Simulation summary

HISS predicts that the (110) surface of LaScAgGa [F-43m] (12.6 Å film) (remark: doubtful: it includes the strain energy of another functional's geometry) has an E_surf of 1.04 J/m². PBEsol predicts that the (100) surface of ZrCoSi [Pnma] (12.8 Å film) has an E_surf of 2.56 J/m². vdW-DF-C09 gives the (10-10) surface of NiAgCu4 [P-3m1] (9.0 Å film) (remark: doubtful: it includes the strain energy of another functional's geometry) an E_surf of 1.97 J/m². r2SCAN gives the (110) face of orthorhombic Si₂TaZr₃ [No. 42] (d_slab = 9.0 Å) an E_surf of 2.31 J/m². When Au (fcc, Fm-3m) is measured, the mean surface energy is 1.4 J/m². PBEsol gives the (110) face of monoclinic Au [No. 12] (d_slab = 9.9 Å) an E_surf of 0.93 J/m². HSE06 gives the (100) face of tetragonal AlTa [No. 141] (d_slab = 9.8 Å) (remark: doubtful: it includes the strain energy of another functional's geometry) an E_surf of 2.35 J/m². PBEsol gives the (11-20) surface of MgAuP [P3m1] (10.3 Å film) an E_surf of 0.75 J/m². r2SCAN predicts that the (110) surface of Hf2ZrNi [P4/mmm] (6.7 Å film) has an E_surf of 1.78 J/m².